α-cristobalite SiO2(101) slab bearing 4.9 single silanols (≡Si-OH) per square nanometer of surface, band of the Si-O stretch of OH bonded to Si (one mode per cell) at the reacting site after the step Hf-O-H* + Ti(OMe)4 → Hf-O-Ti(OMe)3* + MeOH (earlier: HfCl4 binds at O-H and loses Cl as HCl, then H2O replaces the grafted group's Cl with OH, releasing HCl (three times)), 1.6 nm² cell
functional: DFT (PBEsol)
remark: not checked against measurements; the product may have lower forms
IIR per cell (E ⊥ surface): 42 km/mol

reactant complex of the gas-phase ligand exchange Cu(P(CH3)3)(acac) + Si2H6 → CuH(P(CH3)3) + CH3C(O)CHC(CH3)OSiH2SiH3, singlet; acac: acetylacetonate
functional: r2SCAN-D4//ωB97X-D3(BJ)
remark: not checked against measurements
H(298 K) − ΣH(free reactants, 298 K): -25.8 kJ/mol

bare TiN(100), surface Ti atom (bonded to 5 N and H, and to C of the adsorbate; 0.1 Å below the adsorbate-free surface's top heavy atom) beside the adsorbed product of the step AlMe2* → AlMe* + Me* (earlier: AlMe3 monomer dissociates at its bond to Me), coverage 0.86 per nm²
functional: r2SCAN on r2SCAN+rVV10 geometries
remark: the program warned about the relaxation's electronic state; the product may have lower forms
Bader atomic charge q(Ti) in the electronic ground state: 1.85 e
Bader atomic charge q(Ti) in the core-hole final state, hole charge counted: 1.48 e

RuSi (Pm-3m), Zn migration by the vacancy mechanism, on Ru's site, paired with a vacancy of Ru
functional: PBEsol on r2SCAN geometries
remark: not checked against measurements; an upper bound; activation energies built on it missed their lab check
migration barrier in all three dimensions: 3.74 eV
highest saddle-point energy for solute jumps, relative to the most stable solute–vacancy pair: 1.13 eV

luzonite Ga0.75Al0.25As (P-43m), Pd substituting for Al, an ordered alloy
functional: G0W0 from r2SCAN + r2SCAN relaxation energies
remark: less sure for a partly filled d or f shell; a charge may not be stable; a doubtful quasiparticle; not converged with the cell's size; not checked against measurements
(+/2+) thermodynamic transition level above the valence band edge: 0.14 eV

HCOOH* → CHOH* + O* on acac-precovered Ir(211) (1.6 acac/nm²), 1.82 nm² cell, acac: acetylacetonate
functional: rev-vdW-DF2
remark: this method missed its lab check on clean surfaces' barriers; the layer rearranges into a lower form than its reference; the layer has a lower arrangement that the search missed; counts from the reactant's rearranged layer; the top may be too high, as its layer is in a higher form than the reactant's; the search may have missed a lower arrangement of the layer
activation energy (Ea) relative to the adsorbed reactant state: 0.71 eV

H_i near the Al2O3/InP(001) interface with In termination, 4.4 Å into the amorphous Al2O3 from interface 1, the upper cation-terminated (001) face of InP against Al2O3, bonded to 1 O at charge +1, bonded to 2 Al at charge -1
functional: r2SCAN meta-GGA
remark: one site in one model; its depth differs with its charge; the same calculation in HSE06 missed its lab check
spacing of the (q/q−1) and (q+1/q) charge transition levels, U_eff = ε(q/q−1) − ε(q+1/q), at q = 0: -3.62 eV

non-crystalline In-Ga oxide of metal composition In:Ga = 2:1, O atom (bonded to 1 In and 2 Ga at 1.82 to 2.20 Å), defect-free, quenched sample 7
functional: r2SCAN meta-GGA
remark: such values missed their lab check; a learned potential made the glass
¹⁷O C_Q: 4.82 MHz
EFG tensor asymmetry: 0.70

monoclinic HfO2(001) between TaN(001) electrodes, O vacancy (1.9 Å into the monoclinic HfO2(001) from the electrode's outer plane; nearest its centre are N at 0.8 Å, Hf at 1.5 Å and Ta at 2.1 Å) in a stack
functional: PBEsol on r2SCAN geometries
remark: atoms' shifts narrowly missed their lab check; one small model of the interface; the stack has a lower, rebuilt form; atoms move off their sites
initial-state N 1s XPS shift produced by the defect at a single atomic site 0.8 Å from its center: -0.86 eV
initial-state Hf 4f XPS shift produced by the defect at a single atomic site 1.5 Å from its center: 0.27 eV
initial-state Ta 4f XPS shift produced by the defect at a single atomic site 2.1 Å from its center: -0.36 eV
initial-state O 1s XPS shift produced by the defect at a single atomic site 2.5 Å from its center: -0.08 eV
initial-state Hf 4f XPS shift produced by the defect at a single atomic site 2.6 Å from its center: -0.42 eV
initial-state O 1s XPS shift produced by the defect at a single atomic site 2.8 Å from its center: 0.00 eV

rutile GeO2, Tc substituting for Ge, charge 0, spin 3/2, about D2h symmetry, nucleus: Tc with 6 O at 1.97 to 1.98 Å, part of the defect and with the most spin
functional: r2SCAN on HSE06 geometries
remark: transition-metal guests' couplings missed their lab check; the orbital term is left out, and may be large
isotropic ⁹⁹Tc hyperfine coupling a: -324 MHz
technetium-99 anisotropic hyperfine coupling b (A∥ = a + 2b): -4.87 MHz

α-Al2O3 (R-3c), W substituting for Al, net spin 2 μB at charge -1 and 1 μB at charge -2
functional: HISS
remark: one charge is never the lowest (negative U); a lower state was found; such barriers missed their lab check, and real ones can be far lower
classical electron-capture energy barrier from the crossing of the configuration-coordinate curves, initial charge -1: 0.20 eV

conversion of adsorbed HCOOH to adsorbed HCOO plus adsorbed hydrogen on Ru(10-15) covered beforehand by 1.2 DMBD per nm², 1.69 nm² cell, dmbd: 2,3-dimethylbutadiene
functional: r2SCAN+rVV10//rev-vdW-DF2
remark: the same calculation in rev-vdW-DF2 missed its lab check on clean surfaces' barriers; the clean surface's cell may differ in width
TS energy shift, covered minus clean surface, gas-referenced: -0.05 eV

gas-phase dissociation V(NtBu)Cl3 → VCl3 + NtBu
functional: ωB97M-V//ωB97X-D3(BJ)
remark: not checked against measurements; the double hybrid and the other functionals disagree
ΔE_diss(0 K): 3.45 eV

rearranged form of amorphous HfO2 with F, then modified (added HF: 5.0 per nm²), recoil ejection of HF from the surface, kick along the outward normal to the group HF as a whole, which has 1 F-Hf bond to the surface and whose F lies 2.49 Å below the highest atom, 1.19 nm² cell at 0 K, one trajectory after a recoil of 1.587 eV
functional: r2SCAN molecular dynamics
remark: may be off, as the trajectory didn't conserve energy well; a learned potential made the glass
HF kinetic energy perpendicular to the surface at 136.3 fs: 0.33 eV
HF kinetic energy perpendicular to the surface at 166.3 fs: 0.25 eV

structural model 2 of SiO2 on (111)-oriented Si, Si atom (bonded to 3 Si at 2.33 Å; 0.0 Å from the defect's centre; 1.1 Å into the Si from the interface) at a Si dangling bond (backed by three Si, a centre of the Pb family) (charge 0; spin moment 1 μB; 1.1 Å into the Si from the interface) in a stack
functional: HSE06 hybrid DFT
remark: one small model of the interface
IAO atomic charge of silicon in the electronic ground state: -0.01 e

zircon (ZrSiO4), La–N defect pair (La_Zr–N_O), charge +1, spin 1/2, about C1 symmetry, nucleus: O with 1 Si at 1.60 Å and 2 Zr at 2.12 to 2.50 Å, 2.28 Å from the atom with the most spin
functional: DD-PBE0 on HSE06 geometries
remark: a lower, rearranged state exists
¹⁷O isotropic hyperfine coupling constant: -27.7 MHz
A_dip(¹⁷O) (A∥ = A_iso + 2A_dip): -19.3 MHz
¹⁷O quadrupolar coupling constant CQ: 3.52 MHz
spin density integrated over the atom's Voronoi cell: 0.109 electrons

nitrogen on the oxygen site near the Al2O3/Al0.25Ga0.75N(0001) interface, 2.8 Å into the amorphous Al2O3 from interface 1, the Ga face, (0001), of Al0.25Ga0.75N against Al2O3, at a site bonded to 4 Al
functional: HSE06 hybrid DFT
remark: one site in one model; includes a wider rearrangement of the stack; its depth differs with its charge; this method missed its lab check
E(+1/-1) − EV, with EV of amorphous Al2O3: 2.03 eV
Ec − E(+1/-1), amorphous Al2O3: 3.41 eV

diamond cubic Si, Si interstitial, net spin 1 μB at charge +1 and 0 μB at charge 0, in a metastable form at charge +1
functional: r2SCAN meta-GGA
remark: one charge is never the lowest (negative U); such energies were too low in their lab check
vertical luminescence energy for conduction-band electron capture, initial defect charge +1: 0.13 eV
vertical optical ionization energy, hole to the valence band, initial charge state +1: 0.64 eV

HfZrO4 (Pc), Al on Hf's site next to Ga on Hf's site, polar orthorhombic phase, Hf and Zr in alternate (001) planes, charge -1, spin 1/2, about C1 symmetry, nucleus: Al with 6 O at 1.85 to 2.04 Å, part of the defect, 1.85 Å from the atom with the most spin
functional: DD-PBE0 on HSE06 geometries
remark: this charge is never the stable one; the isotropic part lacks core polarization
isotropic hyperfine parameter a for ²⁷Al: -30.0 MHz
b(²⁷Al) = (A∥ − A_iso)/2: 1.31 MHz

non-crystalline In-Zn oxide of metal composition In:Zn = 1:2, O atom (bonded to 2 In and 3 Zn; 2.96 Å from the defect) at interstitial H (charge -1; as H on metal; nearest metals Zn at 1.6 Å, Zn at 1.7 Å, In at 2.8 Å, Zn at 2.8 Å and Zn at 3.3 Å)
functional: HSE06 on r2SCAN geometries
remark: such values missed their lab check; a learned potential made the glass; usually not the lowest form at this charge
¹⁷O C_Q: -3.28 MHz

ZrS2-supported ZrSSe layer (S-Zr-Se bottom to top) under the AbC AcB → AbC BaC sliding transition, sites lettered from the bottom, anions in capitals, strained to a common lattice
functional: DFT-LDA
remark: not checked against measurements
lattice parameter: 3.631 Å
change in the vacuum-to-vacuum electric potential difference, top minus bottom: -101.2 mV
reversible 2D polarisation P⊥ (half the absolute change in perpendicular dipole moment per unit area): 0.448 pC/m
sliding barrier per cell (AbC BaC start): 11.09 meV per unit cell
areal energy barrier to sliding, leaving the AbC BaC stacking configuration: 0.971 meV Å⁻²
sliding barrier per cell (AbC AcB start): 9.21 meV per unit cell

bare Ti(0001), ordered monolayer of the amine C12H27N (R-NH2 → RNH2*, R = dodecyl), 3.85 molecules per nm², 2 per cell
functional: optB88-vdW on rev-vdW-DF2 geometries
remark: not checked against measurements; r2SCAN+rVV10's magnetism here may be an artefact; noisy by about 0.05 eV
φ (uncoated substrate): 4.58 eV

the reaction Cu(P(CH3)3)(acac)* → Cu(acac)* + P(CH3)3* on Al-terminated θ-CuAl2(001) precovered with 2.7 CH3CH(CH2)CH3 per nm², 1.83 nm² cell, acac: acetylacetonate
functional: harmonic transition-state theory on rev-vdW-DF2
remark: this method missed its lab check on clean surfaces' barriers; the saddle has no imaginary mode on a rigid slab; the surface itself rearranges; the search may have missed a lower arrangement of the layer; may be too fast, as any rise to the separated fragments isn't counted; further bonds break past the saddle
log10 of the reactive uptake coefficient at 300 °C, excluding site blocking by the layer: 0.0

bixbyite In2O3 (Ia-3), Au substituting for In, on the In site with 6 O neighbours at a mean 2.19 Å, net spin 1 μB at charge +1 and 0 μB at charge 0, in a metastable form at charge +1
functional: DD-r2SCAN
remark: one charge is never the lowest (negative U); the host also self-traps holes; such values missed their lab check
emission bandwidth at 0 K for hole capture by a center of charge 0: 0.40 eV

polar orthorhombic Hf0.5Zr0.5O2 (space group 29) with cation-site Sc at 12.5% and compensating O vacancies on 3.12% of the O sublattice, (001) film at +2% biaxial strain, one quasi-random Hf14Zr14Sc4O62 cell, uniform polarization reversal with oxygen crossing the cation planes, through Pbcm
functional: r2SCAN meta-GGA
remark: not checked against measurements
E_reversed − E_initial (dopants fixed in place): 10.8 meV per formula unit
Ps = ΔP/2 along the c axis: 77.1 μC cm⁻²

polar orthorhombic ZrO2 (space group 29) with cation-site Y at 12.5% and compensating O vacancies on 3.12% of the O sublattice, (001) film at -2% biaxial strain, one quasi-random Zr28Y4O62 cell, single domain, axis 1 the long one and 3 along the polarization as counted from fluorite
functional: r2SCAN+rVV10
remark: not checked against measurements; a more distorted form of the stress-free polar phase is lower; linear only in small strains; functionals disagree widely
33 component of the piezoelectric stress tensor e: 0.73 C/m²

trigonal Al3Ni2 (P-3m1)
functional: r2SCAN meta-GGA
remark: not checked against measurements
bulk ballistic conductance per unit area along [1-100] at 300 K: 0.575 ×10¹⁵ S/m²

low-density a-InGaZnO4 (5.24 g/cm³) with interstitial H, 168-atom sample no. 6
functional: r2SCAN + transition-state theory
remark: a learned potential made the glass; the activation energy is too high, to judge by measurements
common logarithm of the defect's effective diffusion coefficient in cm² s⁻¹, 100 °C, EF = EC, trapping at charge -1 included: -20.9

β-Si3N4(0001) slab terminated by 6.0 NH2 and 6.0 NH per square nanometer of surface, C atom (in C2H10N3Si; bonded to 3 H and N; one of 2 alike) of the adsorbed product of the step N-SiH(NMe2)2* + N2H4 → N-SiH(NMe2)(NHNH2)* + HNMe2 (earlier: SiH(NMe2)3 binds at N-H and loses NMe2 as HNMe2), coverage 0.67 per nm²
functional: PBEsol ΔSCF on r2SCAN+rVV10 geometries
remark: not checked against measurements; the product may have lower forms
C 1s binding energy shift with respect to C bound to 3 H and one N in gaseous tris(dimethylamino)silane: -1.21 eV

bare Cu(100), ordered monolayer of C6H6O (R-OH → RO* + ½ H2, R = phenyl), 5.26 molecules per nm², 2 per cell
functional: BEEF-vdW on rev-vdW-DF2 geometries
remark: not checked against measurements
per-molecule reaction energy ΔEr (from the uncoated surface and gaseous reactant, ΔEr < 0 favorable): -0.23 eV
φ (uncoated substrate): 4.74 eV

dissociation of adsorbed SiH2I2 into adsorbed SiHI2 and H on PF3-precovered Co/Si-terminated CoSi(100) (4.3 PF3/nm²), 1.17 nm² cell
functional: rev-vdW-DF2
Si-H bond length in the transition state (breaking bond): 2.30 Å
TS imaginary mode frequency with a frozen slab (absolute value): 407 1/cm
q_ads(TS), net Bader charge: -0.01 e
ZPE correction to the forward barrier: -0.07 eV

clean Ag(111) single-crystal surface, ordered monolayer of the sulfonic acid C10H5F17O3S (R-SO3H → RSO3* + ½ H2, R = 1H,1H,2H,2H-perfluorodecyl), 3.47 molecules per nm², 1 per cell
functional: BEEF-vdW on rev-vdW-DF2 geometries
remark: this kind of calculation missed its lab check; such changes were mostly too negative
ΔWF upon coating: 1.20 eV